1. Sn₂Al₂La₃ (space group Immm, No. 71), (1 0 0) face, d_slab = 4.4 Å: HSE06 electron work function 3.31 eV
2. NbHf₄CN₄ (space group Cm, No. 8), neutral N vacancy defect (Vac_N) (site 4 of 4), supercell of 30 atoms: optB88-vdW DOS within ~0.4 eV of EF 0.333 states/eV per atom
3. CuNiZrSi₂ (space group I-4m2, No. 119): SCAN+rVV10 calculated electronic band gap 0.00 eV
4. Li₄TeSeO₈ (space group P222₁, No. 17): SOGGA electron band mass 0.73 m_0
5. InSbSe (space group Pm, No. 6), nanosheet, layer count 1: r2SCAN+rVV10 cleavage energy 0.25 J/m2
6. Ru₃TiSc₂Si₃ (space group Amm2, No. 38): r2SCAN DOS within ~0.2 eV of EF 0.331 states/eV per atom
7. Ga₂Co (space group Fm-3m, No. 225): HSE06 calculated electronic band gap 0.00 eV
8. PdCo₂La₆, film with its surfaces parallel to the (11-20) planes, thickness ≈ 14 Å, indexed as {10-10} in the underlying hexagonal cell, Y substituted for the outermost La: PBEsol average nearest-neighbour interatomic distance 2.648 Å, thickness excluding van der Waals radii 12.07 Å, distance from a substituted site to the nearest host atom in the film 2.525 Å
9. TiPd2Zn3 (space group P4mm): HISS DOS within ~0.4 eV of EF 0.306 states/eV per atom, spin polarisation in the vicinity of the Fermi level 10.38 %, largest local magnetic moment (spin contribution) 0.974 μ_B
10. AlAu₅Mn (space group P4/mmm, No. 123): PBEsol (remark: doubtful) spin-orbit-induced magnetic anisotropy energy (positive for an easy axis) -0.149 meV per atom, magnetocrystalline anisotropy constant K (K > 0 for an easy axis) -1.392 MJ/m³
11. AlCaAsO (space group P6₃mc, No. 186): HSE06 unit cell dimension a 3.898 Å, unit cell dimension c 11.33 Å, ρ_calc 3.519 g cm⁻³, average nearest-neighbour interatomic distance 2.076 Å, shortest nearest-neighbor distance 1.749 Å
12. PdRh (space group P-3m1, No. 164), (10-10) face, d_slab = 9.4 Å: LDA DOS within ~0.2 eV of EF 1.862 states/eV per atom
13. ScAuSn (space group P63mc), (10-10) surface, 11.8 Å film: PBEsol DOS within ~0.2 eV of EF 0.525 states/eV per atom
14. magnesium bismuthide (space group R-3c, No. 167), (0001) face, d_slab = 11.5 Å: PET-MAD-S 1.6 (machine-learned potential) E_surf 0.37 J/m2
15. titanium(IV) sulfide (space group C2/m, No. 12), nanosheet, layer count 3: r2SCAN+D3(BJ) calculated lowest direct band-gap energy E_dir 0.601 eV
16. HfTi2C (space group Cmmm), (100) surface, 4.6 Å film: r2SCAN E_surf 1.95 J/m2
17. Sc4TeSe (space group P21/m), Bi substituting for Sc (11-fold site), 1 in 16: HSEsol DOS within ~0.4 eV of EF 0.631 states/eV per atom
18. Sn₃CuBa₂ (space group Fmmm, No. 69), neutral Ba vacancy defect (Vac_Ba) (next to 4 Cu and 8 Sn), 24-atom simulation cell, with respect to the elemental phases: optB88-vdW (remark: doubtful: it includes the strain energy of another functional's geometry) defect formation energy 3.48 eV
19. IrPbNaH₆ (space group F-43m, No. 216), Mn replacing Ir (Mn_Ir), site fraction 1/4: r2SCAN+rVV10 cell spin magnetic moment 2 μ_B, largest local magnetic moment (spin contribution) 1.785 μ_B
20. copper(I) tetracyanoborate (space group P-43m, No. 215), Pt replacing Cu (Pt_Cu), site fraction 1/4: HSE06 calculated highest occupied to lowest unoccupied eigenvalue gap 2.974 eV, cell spin magnetic moment 1 μ_B, largest local magnetic moment (spin contribution) 0.685 μ_B
21. InZnHf₄C₂ (space group P-6m2, No. 187), Cd replacing In (Cd_In), site fraction 1/4: HSE06 energy of substitution 0.77 eV
22. Nb₈AsP₇ (space group Cmm2, No. 35), neutral antisite As on the Nb sublattice (As_Nb) (site 2 of 5), 32-atom simulation cell, with respect to the elemental phases: r2SCAN defect formation energy 4.87 eV
23. Ga₄Se₃S (space group C2/m, No. 12), nanosheet, layer count 3: HSE06+D3(BJ) (remark: doubtful) electron band mass 0.30 m_0
24. Sr₃SSe₂ (space group P-3m1, No. 164), (11-20) face, d_slab = 4.3 Å: r2SCAN E_surf 0.71 J/m2
25. Al₅GaP₃As₃ (space group Pm, No. 6), neutral antisite P on the As sublattice (P_As) (site 2 of 3), 24-atom simulation cell, with respect to the elemental phases: mBEEF (remark: doubtful: it includes the strain energy of another functional's geometry) defect formation energy -0.24 eV
26. AuPd₄Ba₂Sb₃ (space group P-4m2, No. 115), neutral Pd vacancy defect (Vac_Pd) (site 2 of 3), supercell of 30 atoms: vdW-DF2 DOS within ~0.4 eV of EF 0.517 states/eV per atom
27. MoPt2-type Pt₂W, Be replacing Pt (Be_Pt), site fraction 1/18: r2SCAN DOS within ~0.4 eV of EF 0.498 states/eV per atom
28. SnRh₃ (space group Fmmm, No. 69): HSE06 Debye temperature from elastic wave velocities 360.8 K
29. NaFrH₂ (space group P4/nmm, No. 129), neutral H vacancy defect (Vac_H) (4-fold site), supercell of 32 atoms: HSE06 calculated max. energy gap near EF 2.218 eV, calculated highest occupied to lowest unoccupied eigenvalue gap 0.845 eV, cell spin magnetic moment 1 μ_B, largest local magnetic moment (spin contribution) 0.014 μ_B
30. Mg4IrPtIn2 (space group P-6m2), (11-20) surface, 11.5 Å film: r2SCAN DOS within ~0.2 eV of EF 0.536 states/eV per atom
31. Pd₂Pt₂Co (space group I4/mmm, No. 139), (1 1 0) face, d_slab = 7.6 Å: r2SCAN DOS within ~0.2 eV of EF 1.011 states/eV per atom, spin polarisation in the vicinity of the Fermi level -30.31 %, largest local magnetic moment (spin contribution) 2.322 μ_B
32. 2H-barium nickelate (space group P6₃/mmc, No. 194), Mg replacing Ni (Mg_Ni), site fraction 1/6: r2SCAN+rVV10 energy of substitution -0.14 eV